First-principles data

| crystal | space group | case | method | remark | result | experiment |
|---|---|---|---|---|---|---|
| pyrite-type ZnSe₂ | - | neutral vacancy on the Se sublattice, 24-atom supercell, Zn-rich conditions | DFT (PBEsol) | - | formation energy 0.39 eV | - |
| InGa₂AlSb₄ | No. 8 | - | DFT (PBE) | - | density 5.048 g/cm³; mean distance to the nearest neighbour 2.707 Å; lattice constant a 14.82 Å; lattice constant b 4.469 Å; lattice constant c 7.751 Å; β of the conventional cell 99.99 ° | - |
| In2AlGaS6 | R3 | neutral Ga-on-In antisite (site 2 of 2), 30-atom cell | HSE06@PBE | - | calculated widest gap near the Fermi level 1.449 eV; calculated gap between filled and empty levels 1.449 eV | - |
| rutile SnO₂ | No. 136 | (001) facet, t_film = 9.7 Å | PBE+D3(BJ) | - | ionization potential 6.25 eV | SnO2 (P42/mnm): ionisation energy 7.9 eV (valence band maximum relative to vacuum) |
| InGa3As4 | Cm | (010) surface, 8.3 Å film | DFT (PBE) | - | calculated smallest direct gap 1.208 eV | In0.25Ga0.75As (alloy, F-43m): band gap 1.18 eV (film, strained on GaAs, optical measurement) |
| Zr₃Ti₂C₅ | No. 12 | (010) facet, t_film = 6.9 Å | DFT (PBE) | - | surface energy 1.54 J/m² | - |
| NiPt | No. 187 | (112̄0) facet, t_film = 6.7 Å | DFT (PBEsol) | - | calculated band gap 0.00 eV | bulk Pt0.5Ni0.5 (alloy, disordered fcc, Fm-3m): band gap 0 eV (a metal, no gap) |
| LaB₂O₄Br | No. 2 | - | DFT (PBEsol) | - | hole mass (harmonic mean over directions) 1.556 m_e | - |
| spinel MgIn2O4 | Fd-3m | neutral In vacancy, 28-atom cell | DFT (PBE) | - | largest spin moment on one atom 0.379 μB | - |
| Ta₂NbVO₁₀ | No. 6 | - | LAK | doubtful: it includes the strain energy of another functional's geometry | energy of mixing from Ta3NbO10 and NbV3O10 in the Pm structure 13.39 meV/atom | - |
| HfTiN₂ | No. 123 | (110) facet, t_film = 8.7 Å | DFT (PBEsol) | - | density of states within about 0.2 eV of the Fermi level 0.443 states/eV per atom | - |
| InGaAlP3 | P3m1 | (11-20) surface, 4.0 Å film | HSE06@PBE | - | calculated band gap 2.70 eV | - |